Calculated properties

Task: estimate the LDA on r2SCAN+rVV10 geometries result for (0001)-oriented wurtzite Al0.67Sc0.33N between shorted (110)-oriented molybdenum electrodes (8 cation planes thick, ordered alloy with zigzag chains of the rarer cation, bcc Mo strained to fit the film, single domain, with 1/3 O added for each outermost cation at its top interface, polarized away from the top interface) (remark: not checked against measurements; an interface reacted).
Answer: Φn(top interface) − Φn(stoichiometric top interface) 0.30 eV